First-principles data

Within r2SCAN+rVV10, CuNbSbSi in P2 is found to have an energy of formation of -0.32 eV per atom.